First-principles data

crystal & symmetry & method & lowest optical-branch frequency at the BZ center (negative for an imaginary mode) [cm-1] \\
\hline
V3Ru & Immm & SevenNet-l3i5 (machine-learned potential) & 100.6 \\
MoGeP & P4/nmm & PET-MAD-S 1.6 (machine-learned potential) & 128.3 \\